First-principles data

the gas-phase reaction GeMe(NH2)3 → GeMe(NH2)2 + NH2 by ωB97M(2)//PBE0-D3(BJ) (remark: not checked against measurements) => bond dissociation enthalpy at 298 K 376.1 kJ/mol
CoCl2(10-14) slab, reaction CoH* + Cl* + H2(g) → CoH2* + HCl(g) at a top Co atom (originally bonded to 5 Cl), simulation cell with a 1.49 nm² cross-section parallel to the surface by r²SCAN+rVV10 (remark: not checked against measurements; a state may be metastable; another spin state is close in energy; includes a rearrangement of the surface) => ΔE_uptake of the ligand 1.49 eV